Simulation summary

| Compound | Space group | System | Functional | Remark | Change in unrelaxed cleavage energy per Ni atom with respect to the pristine crystal [eV] | Critical stress σ_c for rigid cleavage, estimated at the r²SCAN peak-stress opening [GPa] | Relative change in cohesive strength vs. the pure crystal (estimated at the r2SCAN peak-stress separation) [%] |
|---|---|---|---|---|---|---|---|
| Ir | #225 | cleavage through a sheet of Ni on Ir sites in the (111) plane, 3.91 Ni per nm² or 1 per 4 primitive cells of the plane, neutral cell, cut between atomic planes 2.22 Å apart | PBEsol on rescaled r2SCAN geometries | not checked against measurements; may be of another magnetic state | -0.02 | 43.1 | -3.6 |
| AlN | #186 | cleavage through a sheet of interstitial Ni in the (10-10) plane, wurtzite structure, 1.62 Ni per nm² or 1 per 4 primitive cells of the plane, neutral cell, cut between atomic planes 1.79 Å apart, with Al and N outermost on both sides | r2SCAN+rVV10 on r2SCAN geometries | not checked against measurements; may be of another magnetic state | -1.85 | 39.2 | -13.5 |